First-principles data

At the Boltzmann equation in r²SCAN level, SrHfP2 (R-3m) (remark: without scattering by electrons; metallic, and in good metals electrons carry most of the heat; the lattice part leaves out scattering by electrons, so may be too high) shows an electronic thermal conductivity at 300 K from the Wiedemann–Franz law (PBEsol) of 23.00 W/mK, a ratio of maximum to minimum directional lattice thermal conductivity at 300 K from the Boltzmann transport equation with the r2SCAN functional of 1.41, a lattice thermal conductivity along the least conductive direction at 300 K (BTE, r2SCAN) of 6.02 W/mK and an isotropic average of the lattice thermal conductivity at 300 K at the r2SCAN level of 7.7 W/mK.
At the r2SCAN level, CaAgAs2 (Pnma) shows a volume of 21.9 Å³/atom.